With AM05, we obtain for zinc germanium dinitride [Pmc21] an energy relative to the Pna21 order of 23.34 meV/atom.
Calculations on zinc tin nitride [Cm] with PET-OMat-S (machine-learned potential) yield an energy relative to the Pna21 order of 101.1 meV/atom.
With LDA, we obtain for CsAlSiO4 [P1] an energy relative to the Pna21 order of 56.63 meV/atom.